Computed values

Task: estimate the r2SCAN meta-GGA result for wurtzite AlN alloyed with Mg and Ti at 16.7% and 16.7% of the cation sites, respectively (zero pressure, single Al<sub>32</sub>Mg<sub>8</sub>Ti<sub>8</sub>N<sub>48</sub> SQS realization, uniform (no nucleation or domain walls) switching through the layered hexagonal structure) (remark: the same calculation in r2SCAN+rVV10 missed its lab check; real films switch at far lower fields).
Answer: theoretical intrinsic coercivity from the steepest slope of the polarization-reversal path, forward 16.6 MV/cm and intrinsic coercive field from max. dE/dP along the path, backward switching 15.9 MV/cm

Task: estimate the DFT (PBEsol) result for polar orthorhombic (Pca21) HfO<sub>2</sub> with 75% Zr on the cation sites, the dopants filling adjacent cation planes in turn, normal to the a axis (Zr<sub>24</sub>Hf<sub>8</sub>O<sub>64</sub> cell at zero stress, coherent polarization reversal in which polar layers become spacers and vice versa) (remark: the same calculation in r2SCAN+rVV10 missed its lab check; another path to the same state is lower; real films switch at far lower fields).
Answer: theoretical intrinsic coercivity from the steepest slope of the polarization-reversal path, forward 16.9 MV/cm and intrinsic coercive field from max. dE/dP along the path, backward switching 16.8 MV/cm

Q: What does r2SCAN+rVV10 give for vacancy-compensated Y-doped Pca2₁ ZrO<sub>2</sub>, Y on 6.25% of cation sites and vacancies on 1.56% of O sites (-2% biaxially strained (001) film, disorder represented by a single Zr<sub>30</sub>Y<sub>2</sub>O<sub>63</sub> SQS, concerted polarization flip, polar and spacer layers exchanging roles) (remark: this method missed its lab check; real films switch at far lower fields)?
A: The theoretical intrinsic coercivity from the steepest slope of the polarization-reversal path, forward is 8.2 MV/cm and the intrinsic coercive field from max. dE/dP along the path, backward switching is 6.1 MV/cm.

Task: estimate the r2SCAN meta-GGA result for polar orthorhombic (Pca21) ZrO2 with Sc on 6.25% of the cation sites and Nb on 6.25% of the cation sites (stress-free, one quasi-random Zr28Sc2Nb2O64 cell, uniform polarization reversal with oxygen crossing the cation planes, through Pbcm) (remark: the same calculation in r2SCAN+rVV10 missed its lab check; real films switch at far lower fields).
Answer: theoretical intrinsic coercivity from the steepest slope of the polarization-reversal path, forward 14.3 MV/cm and intrinsic coercive field from max. dE/dP along the path, backward switching 14.2 MV/cm

Q: What does r2SCAN+rVV10 give for wurtzite Al0.67Sc0.33N with Ga on 8.33% of the cation sites ((0001) film at +1% biaxial strain, one quasi-random Al28Sc16Ga4N48 cell, uniform polarization reversal through the layered hexagonal structure) (remark: this method missed its lab check; real films switch at far lower fields)?
A: The theoretical intrinsic coercivity from the steepest slope of the polarization-reversal path, forward is 18.8 MV/cm and the intrinsic coercive field from max. dE/dP along the path, backward switching is 18.8 MV/cm.

Q: What does r2SCAN meta-GGA give for polar o-Hf<sub>0.5</sub>Zr<sub>0.5</sub>O<sub>2</sub> co-doped with cation-site Nb (6.25%) and anion-site N (3.12%) (zero stress, one Hf<sub>15</sub>Zr<sub>15</sub>Nb<sub>2</sub>O<sub>62</sub>N<sub>2</sub> SQS supercell, coherent switching, oxygen moving across the cation planes, Pbcm pathway) (remark: the same calculation in r2SCAN+rVV10 missed its lab check; real films switch at far lower fields)?
A: The theoretical intrinsic coercivity from the steepest slope of the polarization-reversal path, forward is 16.1 MV/cm and the intrinsic coercive field from max. dE/dP along the path, backward switching is 15.6 MV/cm.

Task: estimate the DFT-LDA result for wurtzite GaN alloyed with Zn and Ti at 12.5% and 12.5% of the cation sites, respectively (zero pressure, single Ga<sub>36</sub>Zn<sub>6</sub>Ti<sub>6</sub>N<sub>48</sub> SQS realization, uniform (no nucleation or domain walls) switching through the layered hexagonal structure) (remark: the same calculation in r2SCAN+rVV10 missed its lab check; real films switch at far lower fields).
Answer: theoretical intrinsic coercivity from the steepest slope of the polarization-reversal path, forward 28.0 MV/cm and intrinsic coercive field from max. dE/dP along the path, backward switching 28.8 MV/cm

Task: estimate the DFT-LDA result for wurtzite AlN alloyed with Ca and V at 4.17% and 2.08% of the cation sites, respectively (zero pressure, single Al<sub>45</sub>Ca<sub>2</sub>VN<sub>48</sub> SQS realization, uniform (no nucleation or domain walls) switching through the layered hexagonal structure) (remark: the same calculation in r2SCAN+rVV10 missed its lab check; real films switch at far lower fields).
Answer: theoretical intrinsic coercivity from the steepest slope of the polarization-reversal path, forward 24.8 MV/cm and intrinsic coercive field from max. dE/dP along the path, backward switching 25.0 MV/cm

Q: What does DFT-LDA give for vacancy-compensated Be-doped Pca2₁ ZrO<sub>2</sub>, Be on 3.12% of cation sites and vacancies on 1.56% of O sites (zero stress, single Zr<sub>31</sub>BeO<sub>63</sub> SQS, homogeneous polarization switching via the tetragonal phase) (remark: the same calculation in r2SCAN+rVV10 missed its lab check; real films switch at far lower fields)?
A: The theoretical intrinsic coercivity from the steepest slope of the polarization-reversal path, forward is 9.7 MV/cm and the intrinsic coercive field from max. dE/dP along the path, backward switching is 14.3 MV/cm.

Q: What does DFT (PBEsol) give for vacancy-compensated Sb-doped Pca2₁ ZrO<sub>2</sub>, Sb on 12.5% of cation sites and vacancies on 3.12% of O sites (all stresses relaxed to zero, one SQS model Zr<sub>28</sub>Sb<sub>4</sub>O<sub>62</sub>, homogeneous (not domain-wall) switching with polar and spacer layers swapped) (remark: the same calculation in r2SCAN+rVV10 missed its lab check; real films switch at far lower fields)?
A: The theoretical intrinsic coercivity from the steepest slope of the polarization-reversal path, forward is 8.1 MV/cm and the intrinsic coercive field from max. dE/dP along the path, backward switching is 2.7 MV/cm.

Task: estimate the DFT (PBEsol) result for wurtzite AlN with In on 16.7% of the cation sites (stress-free, one quasi-random Al40In8N48 cell, uniform polarization reversal through the layered hexagonal structure) (remark: the same calculation in r2SCAN+rVV10 missed its lab check; real films switch at far lower fields).
Answer: theoretical intrinsic coercivity from the steepest slope of the polarization-reversal path, forward 32.3 MV/cm and intrinsic coercive field from max. dE/dP along the path, backward switching 32.2 MV/cm

Task: estimate the DFT-LDA result for wurtzite AlN alloyed with Zn and Zr at 25% and 25% of the cation sites, respectively (zero pressure, single Al<sub>24</sub>Zn<sub>12</sub>Zr<sub>12</sub>N<sub>48</sub> SQS realization, uniform (no nucleation or domain walls) switching through the layered hexagonal structure) (remark: the same calculation in r2SCAN+rVV10 missed its lab check; real films switch at far lower fields).
Answer: theoretical intrinsic coercivity from the steepest slope of the polarization-reversal path, forward 12.5 MV/cm and intrinsic coercive field from max. dE/dP along the path, backward switching 13.0 MV/cm

Q: What does DFT (PBEsol) give for polar orthorhombic (Pca2_1) HfO<sub>2</sub>, Mo on 6.25% of cation sites, compensating cation vacancies on 3.12% of cation sites (zero stress, one Hf<sub>29</sub>Mo<sub>2</sub>O<sub>64</sub> SQS supercell, coherent switching, oxygen moving across the cation planes, Pbcm pathway) (remark: the same calculation in r2SCAN+rVV10 missed its lab check; real films switch at far lower fields)?
A: The theoretical intrinsic coercivity from the steepest slope of the polarization-reversal path, forward is 19.6 MV/cm and the intrinsic coercive field from max. dE/dP along the path, backward switching is 22.9 MV/cm.

Q: What does r2SCAN meta-GGA give for GaN (wurtzite), Sc content 25% of all cation sites, adjacent basal planes filled in turn by Sc (no applied stress, Ga<sub>36</sub>Sc<sub>12</sub>N<sub>48</sub> supercell, polarization reversed uniformly by way of the layered hexagonal phase) (remark: the same calculation in r2SCAN+rVV10 missed its lab check; real films switch at far lower fields)?
A: The theoretical intrinsic coercivity from the steepest slope of the polarization-reversal path, forward is 38.2 MV/cm and the intrinsic coercive field from max. dE/dP along the path, backward switching is 37.8 MV/cm.

Task: estimate the r2SCAN+rVV10 result for polar orthorhombic (Pca21) ZrO2 with Y on 6.25% of the cation sites, Ti on 3.12% of the cation sites and compensating vacancies on 1.56% of the O sites (stress-free, one quasi-random Zr29Y2TiO63 cell, uniform polarization reversal with oxygen crossing the cation planes, through Pbcm) (remark: this method missed its lab check; real films switch at far lower fields).
Answer: theoretical intrinsic coercivity from the steepest slope of the polarization-reversal path, forward 13.4 MV/cm and intrinsic coercive field from max. dE/dP along the path, backward switching 14.4 MV/cm

Task: estimate the DFT (PBEsol) result for Hf<sub>0.5</sub>Zr<sub>0.5</sub>O<sub>2</sub> in the polar orthorhombic Pca2_1 structure with Gd replacing 3.12% and Ga replacing 3.12% of the cations, charge-balanced by vacancies on 1.56% of the O sites (zero stress, one Hf<sub>15</sub>Zr<sub>15</sub>GdGaO<sub>63</sub> SQS supercell, coherent switching, oxygen moving across the cation planes, Pbcm pathway) (remark: the same calculation in r2SCAN+rVV10 missed its lab check; real films switch at far lower fields).
Answer: theoretical intrinsic coercivity from the steepest slope of the polarization-reversal path, forward 15.5 MV/cm and intrinsic coercive field from max. dE/dP along the path, backward switching 15.1 MV/cm

Task: estimate the DFT (PBEsol) result for wurtzite GaN with 4.17% Zn on the cation sublattice and 4.17% O on the anion sublattice (zero pressure, single Ga<sub>46</sub>Zn<sub>2</sub>N<sub>46</sub>O<sub>2</sub> SQS realization, uniform (no nucleation or domain walls) switching through the layered hexagonal structure) (remark: the same calculation in r2SCAN+rVV10 missed its lab check; real films switch at far lower fields).
Answer: theoretical intrinsic coercivity from the steepest slope of the polarization-reversal path, forward 38.1 MV/cm and intrinsic coercive field from max. dE/dP along the path, backward switching 38.0 MV/cm

Q: What does DFT (PBEsol) give for La-substituted wurtzite Al<sub>0.67</sub>Sc<sub>0.33</sub>N (8.33% cation-site substitution) (zero pressure, single Al<sub>28</sub>Sc<sub>16</sub>La<sub>4</sub>N<sub>48</sub> SQS realization, uniform (no nucleation or domain walls) switching through the layered hexagonal structure) (remark: the same calculation in r2SCAN+rVV10 missed its lab check; real films switch at far lower fields)?
A: The theoretical intrinsic coercivity from the steepest slope of the polarization-reversal path, forward is 14.9 MV/cm and the intrinsic coercive field from max. dE/dP along the path, backward switching is 15.7 MV/cm.

Task: estimate the DFT-LDA result for polar orthorhombic (Pca21) Hf0.5Zr0.5O2 with Be on 6.25% of the cation sites and compensating vacancies on 3.12% of the O sites (stress-free, one quasi-random Hf15Zr15Be2O62 cell, uniform polarization reversal with oxygen crossing the cation planes, through Pbcm) (remark: the same calculation in r2SCAN+rVV10 missed its lab check; real films switch at far lower fields).
Answer: theoretical intrinsic coercivity from the steepest slope of the polarization-reversal path, forward 21.7 MV/cm and intrinsic coercive field from max. dE/dP along the path, backward switching 23.3 MV/cm

Q: What does DFT-LDA give for HfO<sub>2</sub> (Pca2₁) doped with Ce at 3.12% of the cation sublattice (zero stress, single Hf<sub>31</sub>CeO<sub>64</sub> SQS, homogeneous polarization switching via the tetragonal phase) (remark: the same calculation in r2SCAN+rVV10 missed its lab check; real films switch at far lower fields)?
A: The theoretical intrinsic coercivity from the steepest slope of the polarization-reversal path, forward is 17.9 MV/cm and the intrinsic coercive field from max. dE/dP along the path, backward switching is 17.9 MV/cm.

Q: What does DFT (PBEsol) give for wurtzite GaN with Be on 2.08% of the cation sites and O on 2.08% of the anion sites (stress-free, one quasi-random Ga47BeN47O cell, uniform polarization reversal through the layered hexagonal structure) (remark: the same calculation in r2SCAN+rVV10 missed its lab check; real films switch at far lower fields)?
A: The theoretical intrinsic coercivity from the steepest slope of the polarization-reversal path, forward is 37.4 MV/cm and the intrinsic coercive field from max. dE/dP along the path, backward switching is 37.1 MV/cm.

Q: What does r2SCAN meta-GGA give for polar orthorhombic (Pca21) HfO2 with Ce on 6.25% of the cation sites, with the dopants filling adjacent cation planes in turn, normal to the polar phase's b axis (stress-free, Hf30Ce2O64 cell, uniform polarization reversal with the polar and spacer layers swapping roles) (remark: the same calculation in r2SCAN+rVV10 missed its lab check; another path to the same state is lower; real films switch at far lower fields)?
A: The theoretical intrinsic coercivity from the steepest slope of the polarization-reversal path, forward is 15.6 MV/cm and the intrinsic coercive field from max. dE/dP along the path, backward switching is 15.6 MV/cm.

Q: What does DFT-LDA give for vacancy-compensated Dy-doped Pca2₁ ZrO<sub>2</sub>, Dy on 6.25% of cation sites and vacancies on 1.56% of O sites (zero stress, single Zr<sub>30</sub>Dy<sub>2</sub>O<sub>63</sub> SQS, homogeneous polarization switching via the tetragonal phase) (remark: the same calculation in r2SCAN+rVV10 missed its lab check; real films switch at far lower fields)?
A: The theoretical intrinsic coercivity from the steepest slope of the polarization-reversal path, forward is 8.5 MV/cm and the intrinsic coercive field from max. dE/dP along the path, backward switching is 7.9 MV/cm.

Q: What does r2SCAN meta-GGA give for polar o-HfO<sub>2</sub> co-doped with cation-site La (12.5%) and anion-site F (6.25%) (zero stress, single Hf<sub>28</sub>La<sub>4</sub>O<sub>60</sub>F<sub>4</sub> SQS, homogeneous polarization switching via the tetragonal phase) (remark: the same calculation in r2SCAN+rVV10 missed its lab check; the tetragonal structure is distorted; real films switch at far lower fields)?
A: The theoretical intrinsic coercivity from the steepest slope of the polarization-reversal path, forward is 16.8 MV/cm and the intrinsic coercive field from max. dE/dP along the path, backward switching is 9.2 MV/cm.

Task: estimate the DFT-LDA result for vacancy-compensated Sr-doped Pca2₁ HfO<sub>2</sub>, Sr on 3.12% of cation sites and vacancies on 1.56% of O sites (uniform switching through the tetragonal structure, (111) film, ε<sub>biax</sub> = 0%, one quasirandom Hf<sub>31</sub>SrO<sub>63</sub> cell) (remark: the same calculation in r2SCAN+rVV10 missed its lab check; the tetragonal structure is distorted; real films switch at far lower fields).
Answer: theoretical intrinsic coercivity from the steepest slope of the polarization-reversal path, forward 18.3 MV/cm and intrinsic coercive field from max. dE/dP along the path, backward switching 12.5 MV/cm

Q: What does DFT (PBEsol) give for Mg-substituted wurtzite ZnO (4.17% cation-site substitution) (zero pressure, single Zn<sub>46</sub>Mg<sub>2</sub>O<sub>48</sub> SQS realization, uniform (no nucleation or domain walls) switching through the layered hexagonal structure) (remark: the same calculation in r2SCAN+rVV10 missed its lab check; real films switch at far lower fields)?
A: The theoretical intrinsic coercivity from the steepest slope of the polarization-reversal path, forward is 19.1 MV/cm and the intrinsic coercive field from max. dE/dP along the path, backward switching is 18.3 MV/cm.

Task: estimate the r2SCAN meta-GGA result for Hf<sub>0.5</sub>Zr<sub>0.5</sub>O<sub>2</sub> (Pca2₁) doped with Ti at 6.25% of the cation sublattice (-3% biaxially strained (111) film, disorder represented by a single Hf<sub>15</sub>Zr<sub>15</sub>Ti<sub>2</sub>O<sub>64</sub> SQS, concerted polarization flip, polar and spacer layers exchanging roles) (remark: the same calculation in r2SCAN+rVV10 missed its lab check; real films switch at far lower fields).
Answer: theoretical intrinsic coercivity from the steepest slope of the polarization-reversal path, forward 11.0 MV/cm and intrinsic coercive field from max. dE/dP along the path, backward switching 11.0 MV/cm

Task: estimate the DFT (PBEsol) result for Gd-substituted wurtzite GaN (16.7% cation-site substitution) (ε = +3% (biaxial), (0001) film, Ga<sub>40</sub>Gd<sub>8</sub>N<sub>48</sub> SQS supercell, collective wurtzite-to-wurtzite inversion via the layered-hexagonal geometry) (remark: the same calculation in r2SCAN+rVV10 missed its lab check; real films switch at far lower fields).
Answer: theoretical intrinsic coercivity from the steepest slope of the polarization-reversal path, forward 26.8 MV/cm and intrinsic coercive field from max. dE/dP along the path, backward switching 26.9 MV/cm

Task: estimate the r2SCAN+rVV10 result for Hf<sub>0.5</sub>Zr<sub>0.5</sub>O<sub>2</sub> (Pca2₁) doped with Ce at 6.25% of the cation sublattice (uniform switching through the tetragonal structure, (001) film, ε<sub>biax</sub> = -3%, one quasirandom Hf<sub>15</sub>Zr<sub>15</sub>Ce<sub>2</sub>O<sub>64</sub> cell) (remark: this method missed its lab check; real films switch at far lower fields).
Answer: theoretical intrinsic coercivity from the steepest slope of the polarization-reversal path, forward 13.4 MV/cm and intrinsic coercive field from max. dE/dP along the path, backward switching 12.9 MV/cm

Task: estimate the DFT (PBEsol) result for HfO<sub>2</sub> in the polar orthorhombic Pca2_1 structure with Al replacing 3.12% and Gd replacing 3.12% of the cations, charge-balanced by vacancies on 1.56% of the O sites (all stresses relaxed to zero, one SQS model Hf<sub>30</sub>AlGdO<sub>63</sub>, homogeneous (not domain-wall) switching with polar and spacer layers swapped) (remark: the same calculation in r2SCAN+rVV10 missed its lab check; another path to the same state is lower; real films switch at far lower fields).
Answer: theoretical intrinsic coercivity from the steepest slope of the polarization-reversal path, forward 14.9 MV/cm and intrinsic coercive field from max. dE/dP along the path, backward switching 11.4 MV/cm

Q: What does DFT-LDA give for polar orthorhombic (Pca21) Hf<sub>0.5</sub>Zr<sub>0.5</sub>O<sub>2</sub> with N on 3.12% of the anion sites and compensating vacancies on 1.56% of the O sites (all stresses relaxed to zero, one SQS model Hf<sub>16</sub>Zr<sub>16</sub>O<sub>61</sub>N<sub>2</sub>, homogeneous (not domain-wall) switching with polar and spacer layers swapped) (remark: the same calculation in r2SCAN+rVV10 missed its lab check; real films switch at far lower fields)?
A: The theoretical intrinsic coercivity from the steepest slope of the polarization-reversal path, forward is 11.9 MV/cm and the intrinsic coercive field from max. dE/dP along the path, backward switching is 8.8 MV/cm.

Task: estimate the r2SCAN meta-GGA result for polar orthorhombic (Pca21) ZrO2 with Mg on 3.12% of the cation sites and compensating vacancies on 1.56% of the O sites ((111) film at 0% biaxial strain, one quasi-random Zr31MgO63 cell, uniform polarization reversal with oxygen crossing the cation planes, through Pbcm) (remark: the same calculation in r2SCAN+rVV10 missed its lab check; real films switch at far lower fields).
Answer: theoretical intrinsic coercivity from the steepest slope of the polarization-reversal path, forward 14.8 MV/cm and intrinsic coercive field from max. dE/dP along the path, backward switching 14.3 MV/cm